Simulation summary

Crystal	Symmetry	Theory	ΔHf [eV per atom]
cubic V6CoNi intermetallic	Pm-3	r²SCAN	-0.16
RbPbBr3	Cmcm	r2SCAN+rVV10	-1.45
monoclinic CsN2H6Te	C2/c	r2SCAN+rVV10	-0.49
Ba2Zr2Si3O12	P213	r²SCAN	-3.36